Within PBEsol+D3, triclinic N (#2) is found to have an electron effective mass m* of 1.42 m0.
Cs3K3H4F2 (C2) was studied in HSE12s (remark: doubtful), where its electron effective mass m* equals 0.78 m0.
Within rVV10, C7H6N4O (P-1) (remark: doubtful) is found to have an electron effective mass m* of 5.94 m0.
SiH3BrClF (Pnma) was studied in r2SCAN+rVV10 (remark: doubtful), where its electron effective mass m* equals 3.44 m0.